Simulation summary

According to GGA-PBE, beta-Si3N4 (P63/m) (+1.5% biaxial strain in the (0001) plane) has a strain energy of 8.032 meV per atom and a half-trace of the in-plane stress tensor (compression negative) of 7.924 GPa. According to r²SCAN, TaSiC₂ (P3m1, trigonal) has a V/N of 12.2 Å³/atom. At the r2SCAN+rVV10 level, GeSe₂ (P4₂/nmc, tetragonal) (remark: doubtful: it includes the strain energy of another functional's geometry) shows a ΔEf of -0.26 eV per atom. When GeSe2 (phase not stated) is measured, the formation enthalpy is -90 kJ/mol, or -0.311 eV/atom (298 K). According to GGA-PBE, NaFeN (P63mc) (+1% biaxial strain in the (10-10) plane) has a length of lattice vector c of 9.971 Å, a theoretical density of 3.929 g/cc, an average nearest-neighbor distance ⟨dNN⟩ of 2.066 Å, a minimum first-shell distance around Fe of 1.796 Å, a longest center-to-vertex distance in the Fe coordination polyhedron of 1.802 Å and an out-of-plane strain normal to (101̄0) of -0.593 %.